DFT results

- V4Ir2CN [P-3m1]: DFT (r2SCAN) hyperbolic window width 0.00 eV, mean interband ε″ (800–2500 nm) 52
- Zr2Ni9Sb [P4/mmm]: DFT (r2SCAN) hyperbolic window width 0.00 eV, mean interband ε″ (800–2500 nm) 41
- PtAuGe3 [C2/m]: DFT (r2SCAN) hyperbolic window width 0.00 eV, mean interband ε″ (800–2500 nm) 48
- CuZnSb2 [P-3m1]: DFT (r2SCAN) hyperbolic window width 0.00 eV, mean interband ε″ (800–2500 nm) 41
- YNiGa2Al2 [Cmcm]: DFT (r2SCAN) hyperbolic window width 0.00 eV, mean interband ε″ (800–2500 nm) 38
- MgZr2 [R-3m]: DFT (r2SCAN) hyperbolic window width 0.14 eV, mean interband ε″ (800–2500 nm) 42
- La5MgZn4 [P4/mmm]: DFT (r2SCAN) hyperbolic window width 0.00 eV, mean interband ε″ (800–2500 nm) 35
- Fe2MnGa [Immm]: DFT (r2SCAN) hyperbolic window width 0.00 eV, mean interband ε″ (800–2500 nm) 30
- Sr2RhAu3Ge4 [P-4m2]: DFT (r2SCAN) hyperbolic window width 0.00 eV, mean interband ε″ (800–2500 nm) 32
- ScVCo [Imma]: DFT (r2SCAN) hyperbolic window width 0.00 eV, mean interband ε″ (800–2500 nm) 45
- NbGa2 [I41/amd]: DFT (r2SCAN) hyperbolic window width 0.00 eV, mean interband ε″ (800–2500 nm) 35
- KTh2Se6 [Immm]: r²SCAN+rVV10 hyperbolic window width 1.62 eV, mean interband ε″ (800–2500 nm) 0.06
- Sc4TaRh5 [P4/mmm]: DFT (r2SCAN) hyperbolic window width 0.00 eV, mean interband ε″ (800–2500 nm) 39
- SrPt2Ga5 [Immm]: DFT (r2SCAN) hyperbolic window width 0.00 eV, mean interband ε″ (800–2500 nm) 33
- HfCoSi [Cmcm]: DFT (r2SCAN) hyperbolic window width 0.00 eV, mean interband ε″ (800–2500 nm) 29
- Co2PdP [Cmcm]: DFT (r2SCAN) hyperbolic window width 0.00 eV, mean interband ε″ (800–2500 nm) 35